Computed values

| crystal | symmetry | case | method | remark | result |
|---|---|---|---|---|---|
| cleavage of the Si–O bond in Si(OH)3-OH by aqueous H2F3⁻ | - | 3 additional explicit H₂O, etchant at 1 mol L⁻¹, associative reaction path | ωB97M-V/C-PCM//B3LYP-D4 | this method missed its lab check; the change with temperature is unreliable | log₁₀(k_TST/s⁻¹) per bond (80 °C, [etchant] = 1 M) 3.8 |
| unsupported (110) nanosheet comprising 8 cationic layers of orthorhombic Pca21-ZrO2 | - | polar c axis, 1 NH substituting for O per face in a 37 Å² surface cell | r2SCAN+rVV10 | not checked against measurements | expansion (+) or contraction (−) of the 1–2 cation layer spacing relative to bulk (numbering starts at the outermost layer, both faces averaged) -15.2 %; expansion (+) or contraction (−) of the 2–3 cation layer spacing relative to bulk (numbering starts at the outermost layer, both faces averaged) 6.9 %; expansion (+) or contraction (−) of the 3–4 cation layer spacing relative to bulk (numbering starts at the outermost layer, both faces averaged) -4.9 %; expansion (+) or contraction (−) of the 4–5 cation layer spacing relative to bulk (numbering starts at the outermost layer, both faces averaged) 2.9 % |
| gaseous FeH2 | - | name: iron dihydride | ωB97X-D3(BJ) | - | vibrational wavenumber in the harmonic approximation (mode 1 out of 4, lowest first) 182 cm-1; vibrational wavenumber in the harmonic approximation (mode 2 out of 4, lowest first) 182 cm-1; vibrational wavenumber in the harmonic approximation (mode 3 out of 4, lowest first) 1662 cm-1; vibrational wavenumber in the harmonic approximation (mode 4 out of 4, lowest first) 1767 cm-1 |
| aqueous reaction H3PO4 + Ga(OH)2(NHGa(OH)2(H2O))(H2O) → P(O)(OH)2(OGa(OH)2(H2O)) + Ga(OH)2(NH2)(H2O) | - | 1 molar in pure water, molecules treated as undissociated, explicit solvent omitted | ωB97M-V/SMD//B3LYP-D4 | checked against only a few measurements | reaction free energy at 25 °C -48.5 kJ/mol; electronic energy difference ΔE_el (products minus reactants) -42.2 kJ/mol |
| monoclinic hafnium oxide | P21/c | titanium in an interstitial position, total spin moment of 0 μB in the +4 charge state and 1 μB in the +3 charge state | DD-r2SCAN | such values missed their lab check | photon energy of vertical emission on electron capture at charge +4, if radiative 2.69 eV; vertical photoionization energy for electron emission from charge state +3 5.51 eV |
| Al(CH3)Cl2 on the mixed aluminum/rhodium-terminated RhAl (110) surface | - | - | rev-vdW-DF2 | some starts fell apart, so it may be short-lived | longest aluminum-chlorine bond length in the adsorbate 2.52 Å |
| reaction Al(CH3)(Cp)* → Al(Cp)* + CH3* on Al/Co-terminated CoAl(110) | - | - | optB88-vdW//rev-vdW-DF2 | this method puts whole depositions too far uphill | reaction energy E_rxn, non-interacting separate adsorbates 0.21 eV |
| vapor-phase elimination of atomic S from MoSCl2 to give MoCl2 | - | - | PBE0-D3(BJ)//ωB97X-D3(BJ) | not checked against measurements | bond cleavage energy at 0 K 4.52 eV |
| Pd5CdP | P4/mmm | geometry optimized at the r²SCAN level | r2SCAN+SOC | - | v_F (Fermi-surface average) 6.64 ×10⁵ m/s |
| 4H-SiC | P63mc | Ca on Si's site, on the quasi-cubic site of Si, net spin 1 μB at charge +1 and 2 μB at charge 0 | HSE06 | the spin is unsure; may be a broken-symmetry spin state; such values missed their lab check | Franck–Condon relaxation energy in charge state +1 after a vertical transition from charge state 0 0.38 eV; HR factor, q = +1, starting at the q = 0 geometry 6.9; ħΩ (charge +1, +1/0 configuration coordinate) 47 meV; Franck–Condon relaxation energy in charge state 0 after a vertical transition from charge state +1 0.27 eV; HR factor, q = 0, starting at the q = +1 geometry 4.8; ħΩ (charge 0, +1/0 configuration coordinate) 44 meV |
| AlCl3 on amorphous Ta2O5 with 4.7 OH/nm² | - | not dissociated, surface concentration 0.79E14 cm-2 | r2SCAN+rVV10 | not checked against measurements; partly dissociated, with a bond stretched by over 18%; one small patch, and a learned potential made the glass; counts from the monomer, though the vapour can be largely dimers; the surface is metastable, as it has a lower form | adsorption energy (negative if bound) -2.63 eV |
| [Co(C6H4N3)(H2O)5]2+ (solvent: water) | - | octahedral, quintet, ligand bound by 1 ring N; ligand, in any protonation state: benzotriazole | ωB97M-V/SMD//B3LYP-D4 with no outer waters | a ligand is largely a radical, so the oxidation state is only formal | partial charge on Co from IAO population analysis 1.42 e; intrinsic atomic orbital charge on the benzotriazole ligand 0.16 e; average H2O ligand charge (IAO) 0.08 e; partial charge on the most positive H atom from intrinsic atomic orbital analysis 0.436 e; net spin population (α − β) on Co 2.79 |
| elementary step CCHCHCO* + O* → CCCHCO* + OH* on Mo(110) | - | - | RPBE//rev-vdW-DF2 | - | activation energy relative to the separately adsorbed reactants 2.14 eV |
| H3PO4-assisted hydrolysis of the Si–N bond in the silicon nitride cluster model Si(NHSiH3)F2-NHSiH3 in aqueous solution | - | 3 additional explicit H₂O, etchant at 1 mol L⁻¹, associative reaction path | ωB97M-V/SMD//B3LYP-D4 | this method missed its lab check | G(INT3, adduct) − G(separated reactants) at 25 °C 11.6 kJ/mol; Gibbs energy of the Si–O bond-forming transition state TS4 referenced to infinitely separated reactants at 25 °C 29.0 kJ/mol; ΔG for forming the fourth intermediate, an adduct, from the isolated reactants at 25 °C -21.5 kJ/mol; relative free energy ΔG of the adduct IM5 at 25 °C (separated reactants taken as zero) -34.7 kJ/mol; Gibbs energy of the sixth transition state relative to the separated reactants (Si-O breaks and 3 H transfers, 25 °C) 29.4 kJ/mol; free energy of the sixth intermediate, an adduct, with respect to the isolated reactants at 25 °C 8.6 kJ/mol |
| Si-terminated HfSi(210) (lattice constants b < c < a) with adsorbed SiHCl | - | - | optB88-vdW//rev-vdW-DF2 | the same calculation in rev-vdW-DF2 missed its lab check | formation energy E_f with respect to gaseous SiH4, HCl and H2 -1.79 eV |
| bare TiN(100) | - | reaction [C6H5N]H* + WF6 → [C6H5N]WF5* + HF at a full inhibitor layer of aniline (bound by aniline → C6H6N* + ½ H2; 4.5 per nm²), less one molecule per cell,, 1.78 nm² cell, gas at 10 Pa | transition-state theory on r2SCAN+rVV10 | not checked against measurements; from a constrained structure, not a true saddle; the adsorbed precursor is ionized, so this holds only at about one per cell; the top may be a constrained point on the way into the layer; with estimated vibrations | lg(r_net / s⁻¹) per site, competing pathways excluded, T = 250 °C 1.5; lg(r_net / s⁻¹) per site, competing pathways excluded, T = 400 °C 1.2; lg(r_net / s⁻¹) per site, competing pathways excluded, T = 550 °C 1.1 |